First-principles data

crystal; space group; system; method; remark; specific surface energy [J m⁻²]; experiment
CoWP (001); #62; thickness t = 10.1 Å; r2SCAN+rVV10; doubtful: it includes the strain energy of another functional's geometry; 2.91; -
Ni2Cu5; C2/m; (100) surface, 7.9 Å film; MACE-MPA-0 (machine-learned potential); -; 1.82; -
tungsten carbide (001); #63; thickness t = 7.4 Å; DFT-PBE; doubtful: it includes the strain energy of another functional's geometry; 3.35; WC (P-6m2): mean surface energy 2.8 J/m²
In4GaP2As3 (11-20); #160; thickness t = 8.4 Å; PBE+D3; doubtful: it includes the strain energy of another functional's geometry; 0.60; -
β-gallium oxide (100); -; thickness t = 18.2 Å; SevenNet-0 (machine-learned potential); -; 0.46; -
tungsten mononitride (11-20); #186; thickness t = 5.8 Å; DFT-PBEsol; -; 1.68; -
KNa2AsO4 (100); #121; thickness t = 8.6 Å; SevenNet-l3i5 (machine-learned potential); -; 0.53; -
rocksalt sodium bromide (001); -; thickness t = 15.1 Å; DFT (r2SCAN); doubtful: it includes the strain energy of another functional's geometry; 0.17; surface energy 0.178 J/m² ((001) face, extrapolated to 0 K, cleavage or contact angle)
In2GaAs3 (11-20); #156; thickness t = 8.4 Å; DFT (LDA); doubtful: it includes the strain energy of another functional's geometry; 0.62; -
V2Cl (001); #21; thickness t = 5.7 Å; DFT (LDA); doubtful: it includes the strain energy of another functional's geometry; 4.32; -
zirconia (100); #137; thickness t = 16.3 Å; DFT (r2SCAN); -; 1.44; ZrO2 (tetragonal, P42/nmc): mean surface energy 0.9 J/m² (nanostructure, surface enthalpy, nanocrystalline samples, area from XRD crystallite size, oxide melt solution calorimetry)
Ti3SeS2 (010); #8; thickness t = 8.2 Å; DFT-PBEsol; -; 1.76; -
PtNiCuAl3; P4mm; (110) surface, 8.4 Å film; DFT-PBEsol; -; 1.31; -
Sn3SeTe2 (10-10); #164; thickness t = 3.8 Å; SevenNet-0 (machine-learned potential); -; 0.28; -
stishovite (SiO2); P42/mnm; (100) surface, 6.4 Å film; non-SCC DFTB (tight binding); -; 0.87; SiO2 (phase not stated): mean surface energy 0.307 J/m² (silica)
MnFe2Co (110); #99; thickness t = 6.0 Å; DFT (r2SCAN); doubtful: it includes the strain energy of another functional's geometry; 2.26; -
TiTaN2 (10-10); #164; thickness t = 7.6 Å; PET-OMat-S (machine-learned potential); -; 1.57; -
wurtzite aluminum nitride (10-10); -; thickness t = 13.5 Å; PET-OMat-S (machine-learned potential); -; 2.17; -
rock-salt MgS; Fm-3m; (001) surface, 10.4 Å film; DFT-PBE; -; 0.40; -
beta-antimony tetroxide (001); #15; thickness t = 11.7 Å; DFT (r2SCAN); -; 1.79; -
AuAlTe2; P3m1; (11-20) surface, 4.4 Å film; DFT-PBEsol; -; 0.08; -
AuAlGa; F-43m; (110) surface, 6.4 Å film; r2SCAN+D3(BJ); doubtful: it includes the strain energy of another functional's geometry; 1.32; -
La3LuO6 (010); #8; thickness t = 7.7 Å; SevenNet-l3i5 (machine-learned potential); -; 0.79; -
CuAu-type NaBi (110); -; thickness t = 12.0 Å; r2SCAN+rVV10; doubtful: it includes the strain energy of another functional's geometry; 0.43; -
Cs2TiCl4Br2; Imm2; (110) surface, 12.0 Å film; DFT-PBEsol; -; 0.07; -
wolframite nickel tungstate (001); -; thickness t = 9.9 Å; LAK; doubtful: it includes the strain energy of another functional's geometry; 1.29; -
PbRuO4 (100); #113; thickness t = 7.1 Å; MACE-MPA-0 (machine-learned potential); -; 0.33; -
ordered Zr0.5Ti0.5Si2 (110); #22; thickness t = 6.4 Å; DFT-PBEsol; -; 2.25; -
HfPtSi (001); #62; thickness t = 18.7 Å; DFT-PBEsol; -; 2.64; -
hexagonal close-packed aluminum (10-10); -; thickness t = 14.8 Å; DFT (r2SCAN); doubtful: it includes the strain energy of another functional's geometry; 0.93; Al (fcc, Fm-3m): mean surface energy 1.169 J/m² (polycrystal, ultrasonic measurement)
Ga5PAs4; R3m; (11-20) surface, 4.0 Å film; DFT-PBEsol; -; 0.58; -
hafnium silicon selenide (100); #129; thickness t = 7.2 Å; DFT-PBEsol; -; 1.69; -